Simulation summary

Formula	Space group	Method	Result
double perovskite BiCl₆Cs₂Cu	-	DD-r²SCANH with spin-orbit coupling	DD-r²SCANH direct–fundamental gap difference Eg,dir − Eg 0.56 eV
tetragonal MnO₇SnSr₃	I4mm	r²SCAN+U	formation energy from the elements -2.62 eV atom⁻¹